Computed values

When Sr on W's site in 2H-WS2 (space group P63/mmc) is calculated with hybrid DFT (HSE06), the closest strontium–sulfur distance, charge state 0 is 2.62 Å and the off-centre displacement of the Sr atom at charge 0 is 0.27 Å.